formula; space group; theory; remark; formation energy per atom [eV/atom]
Ca2ScBiO6; R-3; WC; doubtful: it includes the strain energy of another functional's geometry; -2.50